crystal & space group & functional & theoretical electronic band gap [eV] \\
\hline
orthorhombic (HBr)(HI) & Pmn2$_{1}$, No. 31 & r²SCAN+rVV10 & 4.1 \\
monoclinic OsIrSiP$_{7}$ & P2$_{1}$, No. 4 & r2SCAN & 1.4 \\